r²SCAN + SOC + Boltzmann transport gives CaAg2 [Imma] (remark: the same calculation in r2SCAN missed its lab check) a phonon-limited resistivity at 295 K (along a) of 5.75 μΩ cm, a phonon-limited resistivity at 295 K (along b) of 10.6 μΩ cm, a phonon-limited resistivity at 295 K (along c) of 8.09 μΩ cm and a phonon-limited resistivity at 295 K (averaged over directions) of 7.66 μΩ cm.
PBEsol + Boltzmann transport gives Nb5B6 [No. 65] (with lattice parameters ordered a < b) (remark: the same calculation in r2SCAN missed its lab check) a phonon-limited resistivity at 295 K (along a) of 9.93 μΩ cm, a phonon-limited resistivity at 295 K (along b) of 11.1 μΩ cm, a phonon-limited resistivity at 295 K (along c) of 12.5 μΩ cm and a phonon-limited resistivity at 295 K (averaged over directions) of 11.1 μΩ cm.
RPBE + Boltzmann transport predicts that LiRh3 [Imm2] (remark: the same calculation in r2SCAN missed its lab check) has a phonon-limited resistivity at 295 K (along a) of 8.85 μΩ cm, a phonon-limited resistivity at 295 K (along b) of 21.3 μΩ cm, a phonon-limited resistivity at 295 K (along c) of 14.0 μΩ cm and a phonon-limited resistivity at 295 K (averaged over directions) of 13.0 μΩ cm.
r²SCAN + SOC + Boltzmann transport gives CoPtO2 [No. 166] (remark: the same calculation in r2SCAN missed its lab check) a phonon-limited resistivity at 295 K (along a) of 2.20 μΩ cm, a phonon-limited resistivity at 295 K (along c) of 5420 μΩ cm and a phonon-limited resistivity at 295 K (averaged over directions) of 3.30 μΩ cm.
PBEsol + Boltzmann transport gives monoclinic CoGe (remark: the same calculation in r2SCAN missed its lab check) a phonon-limited resistivity at 295 K (xx, along a) of 48.9 μΩ cm, a phonon-limited resistivity at 295 K (yy, along b) of 6.55 μΩ cm, a phonon-limited resistivity at 295 K (zz) of 40.6 μΩ cm, a phonon-limited resistivity at 295 K (xz) of 0.671 μΩ cm and a phonon-limited resistivity at 295 K (averaged over directions) of 15.2 μΩ cm.